crystal	space group	system	theory	remark	result
amorphous In-Ga-Zn-O (In:Ga:Zn = 1:1:2)	-	Ga atom (bonded to 4 O at 1.80 to 1.96 Å), defect-free, quenched sample 7	LAK on r2SCAN geometries	such values missed their lab check; a learned potential made the glass	NQCC C_Q for Ga-71 22.1 MHz
HF2⁻ attack on an YCl2(H2O)-OY(OH)2(H2O) cluster representing Y2O3 with Y–O bond rupture in aqueous medium	-	3 further explicit waters, etchant at 1 mol/L, a path on which the metal first binds the new group	PBE0-D3(BJ)/SMD//B3LYP-D4	this method missed its lab check; includes the metal's uptake of water; the metal may hold too few waters; forms with a further bridge, which can be much lower, were left out	Gibbs free energy change ΔG on going from the separated reactants to the second TS (Y–F bond formation) at 25 °C -94.2 kJ mol⁻¹
the reaction Ti(CH3CH(CH2)CH3)CpCl2* → TiCpCl2* + CH3CH(CH2)CH3* on Al-terminated γ-TiAl(110)	-	-	optB88-vdW//rev-vdW-DF2	the same calculation in rev-vdW-DF2 missed its lab check; a lower path, on which other bonds change too, may exist	energy barrier for the surface reaction from the adsorbed initial state 0.78 eV
gaseous ZrH2F	-	name: fluorodihydridozirconium	binary-encounter-Bethe (BEB) theory on G0W0 levels//ωB97X-D3(BJ)	not checked against measurements	total electron ionization cross section at 8 eV 0.0256 Å²; total electron ionization cross section at 10 eV 0.283 Å²; total electron ionization cross section at 12 eV 0.831 Å²; total electron ionization cross section at 15 eV 1.93 Å²; total electron ionization cross section at 20 eV 3.65 Å²; total electron ionization cross section at 30 eV 5.61 Å²
AlSb	F-43m	Fe_Al at the Sb core of the 30° Shockley partial dislocation, Burgers vector 1/6⟨112⟩, line along ⟨110⟩, glide plane (111), core structure: glide set, with its core atoms paired along the line, one defect per 17.5 Å of line	DFT-r2SCAN	-	nearest-neighbor distance of Fe in bulk, q = -1 2.63 Å; net charge on the iron atom from Löwdin population analysis, for the bulk defect with total charge -1 0.89 e; Hirshfeld magnetic moment of Fe in the bulk in charge state -1 3.39 μB
dissociation step *Al(CH3)3Cl → *Al(CH3)2Cl + *CH3 on the (111) facet of Ni	-	-	harmonic transition-state theory on r2SCAN+rVV10//rev-vdW-DF2	the same calculation in rev-vdW-DF2 missed its lab check on barriers; a bond is so stretched that an adsorbate may be little more than its pieces; only an estimate, as no saddle converged	log10 of the forward rate constant in s⁻¹ at 200 °C 12.6; log10 of the forward rate constant in s⁻¹ at 300 °C 12.6; log10 of the forward rate constant in s⁻¹ at 400 °C 12.6
tetragonal SrTiO3	I4/mcm	Ru on Ti's site, net spin 2 μB at charge 0 and 1 μB at charge -1	DD-r2SCAN	the carrier changes its orbital on the way; depends on the cell's size; may include a distortion of the host itself; from an extrapolated curve; such barriers missed their lab check, and real ones can be far lower	classical barrier for electron capture at charge state 0 (configuration-coordinate diagram) 0.04 eV; classical hole capture barrier at charge -1 from the configuration coordinate diagram 1.02 eV
amorphous In2O3	-	O atom (bonded to 3 In at 2.07 to 2.23 Å) (the higher in coupling of 2 such), defect-free, quenched sample 6	r2SCAN with semicore states	such values missed their lab check; a learned potential made the glass	electric quadrupole coupling constant C_Q of the O-17 nucleus 5.77 MHz
beta-Ga2O3	C2/m	Be_Ga-H_i, charge +1, spin 1/2, on the Ga site with 4 O at a mean 1.84 Å, about C1 symmetry, nucleus: O with 1 Be at 1.73 Å and 2 Ga at 1.93 to 2.11 Å, with the most spin	r2SCAN on HSE06 geometries	-	e²qQ/h for ¹⁷O -7.90 MHz; Voronoi atomic spin population ρ 0.645 electrons
wurtzite AlN alloyed with Ca and Ge at 25% and 25% of the cation sites, respectively	-	stress-free, one quasi-random Al24Ca12Ge12N48 cell, lowest unconstrained path found for polarization reversal in 48 formula units	HSE06 on r2SCAN+rVV10 geometries	-	theoretical energy band gap (at the transition state) 2.27 eV
reaction Si2H6* → 2 SiH3* on Si-terminated tetragonal WSi2(112) precovered with 12.9 O per nm²	-	1.24 nm² cell	harmonic transition-state theory on r2SCAN+rVV10//rev-vdW-DF2	the same calculation in rev-vdW-DF2 missed its lab check on clean surfaces' barriers; the surface itself rearranges; may include a further rebuilding of the surface; only an estimate, as no saddle converged	log10 of the forward rate constant in s⁻¹ at 200 °C -19.9; log10 of the forward rate constant in s⁻¹ at 300 °C -14.0; log10 of the forward rate constant in s⁻¹ at 400 °C -9.9; log10 of the reverse reaction rate per site in s⁻¹ at unit coverages and 300 °C -11.5; log10 of the reactive uptake coefficient at 300 °C, excluding site blocking by the layer -24.9
Si(100)-(2×1), with one H on each dimer atom	-	band of the C-C stretch of CH bonded to two C and Ru (the lower in wavenumber of 2 such; one mode per cell) at the reacting site after the step Si-H* + RuCp2 → Si-Ru(C5H5)* + CpH, 1.2 nm² cell	DFT-PBEsol	not checked against measurements; the product may have lower forms; rough, from few k-points	infrared band strength per cell, summed over the two in-plane axes 2.1 km/mol
gaseous LaCp2(SH)	-	name: bis(cyclopentadienyl)(sulfanyl)lanthanum	binary-encounter-Bethe (BEB) theory on G0W0 levels//ωB97X-D3(BJ)	not checked against measurements	total electron ionization cross section at 70 eV 34.7 Å²; total electron ionization cross section at 100 eV 33.1 Å²; total electron ionization cross section at 200 eV 25.5 Å²; total electron ionization cross section at 500 eV 14.7 Å²; total electron ionization cross section at 1000 eV 8.81 Å²
cubic BAs	-	point defect Bi_B, charge +2, atom: As with 3 B at 2.05 Å and 1 Bi at 2.51 Å, 2.5 Å from the defect	PBEsol ΔSCF on r2SCAN geometries	such values missed their lab check; one k-point can split like atoms by about 0.3 eV; less sure, as charge may have moved towards the hole	As 3d binding energy shift with respect to the pristine bulk 1.12 eV
aqueous-phase Si–N bond scission in the SiCN cluster model Si(CH3)(NH2)2-NHSiH3 by HF in the presence of H3PO4	-	3 further explicit waters, etchant at 1 mol/L, its parts already together, an alternative to the lowest path found, associative path	ωB97M-V/SMD//B3LYP-D4	this method missed its lab check; ωB97M-V's Si-N barriers are far below those from measured etch rates	activation free energy at 25 °C (largest rise from the reactants or any earlier minimum) 49.6 kJ mol⁻¹
sapphire (Al2O3)	-	substitutional vanadium impurity at the Al site, net spin 1 μB at charge +1 and 2 μB at charge 0	DD-r2SCAN	such values missed their lab check	Franck–Condon energy EFC in final charge state +1, from the ground-state geometry of initial charge state 0 1.27 eV; mean number of phonons emitted (Huang–Rhys factor) on relaxing in charge state +1 from the charge 0 geometry 15; effective phonon energy at charge +1, +1/0 configuration coordinate 79 meV; Franck–Condon energy EFC in final charge state 0, from the ground-state geometry of initial charge state +1 1.38 eV; mean number of phonons emitted (Huang–Rhys factor) on relaxing in charge state 0 from the charge +1 geometry 16; effective phonon energy at charge 0, +1/0 configuration coordinate 78 meV
gaseous PdCp(allyl)	-	name: (allyl)(cyclopentadienyl)palladium	binary-encounter-Bethe (BEB) theory on G0W0 levels//ωB97X-D3(BJ)	not checked against measurements	total electron ionization cross section at 50 eV 26.7 Å²; total electron ionization cross section at 70 eV 27.9 Å²; total electron ionization cross section at 100 eV 27.0 Å²; total electron ionization cross section at 200 eV 21.5 Å²; total electron ionization cross section at 500 eV 12.7 Å²; total electron ionization cross section at 1000 eV 7.68 Å²
free monolayer of h-BN	-	one impact of a neutral 25 eV H atom, incident along the normal, on a line that passes 0.71 Å from B at the top and 0.73 Å from N at the top, slab at 0 K, at the moment of the greatest force on the projectile	DFT-r2SCAN	not checked against measurements; one trajectory, not a mean	E_pot − E_pot(slab at rest, projectile at ∞) 10.50 eV
Al substituting for Si at the coincidence interface of tetragonal MoSi2(110) with bcc Ta(110)	-	substituting on the most compressed Si site, one solute atom per 1.06 nm², matched at 3:7 surface cells, rotated by 24.7°, Ta strained by 1.4% and -3.1%	DFT-r2SCAN	not checked against measurements; an idealized interface, with no sites tried inside the Ta	energy of the segregated solute minus that of the solute on a substitutional site in bulk MoSi2 0.22 eV
InP	-	V_In-H_i, charge -1, spin 1/2, about Cs symmetry, nucleus: P with 3 In at 2.51 to 2.53 Å, 4.04 Å from the atom with the most spin, mean of 2 alike	r2SCAN on HSE06 geometries	the isotropic part lacks core polarization	A_iso(³¹P) 68.1 MHz; ³¹P anisotropic hyperfine coupling constant b (A∥ = a + 2b) 8.55 MHz
Si–Ge bond oxidation reaction between Si(OH)3-GeH3 (cluster representation of SiGe) and the aqueous H2O2/NH3 system	-	3 further explicit waters, etchant at 1 mol/L, its parts already together, multistep oxidation	ωB97M-V/C-PCM//B3LYP-D4	this method missed its lab check	G(reactant complex) − G(separated reactants) at 25 °C 25.3 kJ mol⁻¹; ΔG‡(TS1) vs. separated reactants (Si–O formation, 25 °C) 50.6 kJ mol⁻¹; ΔG of the adduct intermediate with respect to the separate reactants at 25 °C 40.3 kJ mol⁻¹; free energy of the second transition state (formation of the Ge-O bond, cleavage of the Si-Ge and O-O bonds and hydrogen transfer) with respect to the isolated reactants at 25 °C 57.6 kJ mol⁻¹; relative free energy of the product complex (PC) at 25 °C, with the sum of the isolated reactants set to zero -436.0 kJ mol⁻¹
MnCl2 bulk	R-3m	etch reaction MnCl2(s) + 2 THF(g) → MnCl2(THF)2(g)	ωB97M-V//r2SCAN+rVV10	only r2SCAN+rVV10 has a lab check's verdict	energy of the overall reaction per atom removed 0.44 eV
one Nb atom on free-standing monolayer h-BN with a Stone-Wales defect	-	where it lands from above	r2SCAN+rVV10	the atom heals the defect	q_Bader(Nb) 0.69 e; site-projected moment of Nb (Hirshfeld scheme) 2.66 μB; M_tot 3 μB; nearest-neighbour Nb–N distance 2.22 Å; nearest-neighbour Nb–B distance 2.27 Å
C vacancy near the SiO2/4H-SiC(1-100) interface	-	2.0 Å into the 4H-SiC from interface 1, at a site bonded to 4 Si	DFT-HSE06	one site in one model	net spin polarization N↑ − N↓ in charge state 0 0.00 μB; d_min(Si–Si) across the vacancy, q = 0 2.62 Å
product complex of the gas-phase silylation Sc(Me-amd)Cp2 + SiH4 → Sc(Me-amd)(SiH3)Cp + CpH	-	singlet; Me-amd: N,N'-dimethylacetamidinate	ωB97M-V//ωB97X-D3(BJ)	not checked against measurements	ΔH_298 with respect to the isolated reactants 146.0 kJ mol⁻¹
H-terminated Ge(111) (one H per surface Ge atom)	-	etch step (*Ge)SiH2F + HF(g) + H2O(g) → *GeH + H2O(g) + SiH2F2(g) (HF breaking the last Si-Ge back bond, with H2O as the proton's relay), 1.25 nm² cell	transition-state theory on HSE06-D3(BJ)//r2SCAN+rVV10 with a CCSD(T) cluster correction	r2SCAN+rVV10 missed its lab check on barriers	log10(k/s⁻¹) for barrier crossing from the adsorbed state at 25 °C -4.4; log10(k/s⁻¹) for barrier crossing from the adsorbed state at 250 °C 1.7; log10(k/s⁻¹) for barrier crossing from the adsorbed state at 600 °C 4.9
Al(EtCp)Cl adsorbed on Al-terminated Ni2Al3(10-11)	-	-	optB88-vdW//rev-vdW-DF2	the same calculation in rev-vdW-DF2 missed its lab check	ΔEf [Al(s), CH4(g), HCl(g), H2(g) reference] 3.87 eV
a-InZnO (In:Zn = 2:1)	-	O atom (of a hydroxyl; neighbours Zn at 2.13 Å (which has 5 O), In at 2.17 Å (6 O), In at 2.27 Å (6 O); H at 0.978 Å; 0.98 Å from the defect) at interstitial H (charge +1; as a hydroxyl; nearest metals Zn at 2.4 Å, In at 2.5 Å, Zn at 2.5 Å, In at 2.9 Å and Zn at 3.1 Å)	r2SCAN with a full core hole	such values missed their lab check; a learned potential made the glass	O K-edge XANES onset shift (same atom, with defect minus without) 1.98 eV; centre-of-gravity shift of the O K-edge absorption spectrum with respect to the same atom in the defect-free cell 0.85 eV
wurtzite GaN alloyed with Sr and Si at 25% and 25% of the cation sites, respectively	-	stress-free, one quasi-random Ga24Sr12Si12N48 cell	r2SCAN+rVV10	-	Q_Bader(Ga), mean 1.62 e; Q_Bader(Sr), mean 1.46 e; Q_Bader(Si), mean 3.09 e; Q_Bader(N), mean -1.95 e
GaAs	-	point defect Ni_Ga, neutral, 3 unpaired electrons, 1e20 defects/cm³	HSE06 (partly with r2SCAN force constants) + T-matrix and Boltzmann transport	the same calculation in r2SCAN missed its lab check; leaves out scattering by the defect's spin or reorientation; from a small supercell, whose images affect the defect strongly	thermal conductivity (lattice part, 200 K) 40.9 W/(m K); thermal conductivity (lattice part, 400 K) 22.8 W/(m K); thermal conductivity (lattice part, 600 K) 15.7 W/(m K)
a-InGaO (In:Ga = 1:5)	-	O atom (bonded to 3 Ga; 3.59 Å from the defect) at interstitial H (charge +1; as a hydroxyl; nearest metals Ga at 2.3 Å, Ga at 2.5 Å, In at 2.5 Å, Ga at 2.6 Å and Ga at 3.0 Å)	DFT-r2SCAN	such values missed their lab check; a learned potential made the glass	electric quadrupole coupling constant C_Q of the O-17 nucleus 5.11 MHz; quadrupolar asymmetry parameter ηQ 0.05
bare AlN(10-10)	-	ordered monolayer of the alcohol C10H5F17O (R-OH → RO* + H*, R = 1H,1H,2H,2H-perfluorodecyl, H* on a surface anion), 2.16 molecules per nm², 1 per cell	rev-vdW-DF2	this kind of calculation missed its lab check; such tilts were far too large	tilt angle of the tails relative to the surface normal 61 °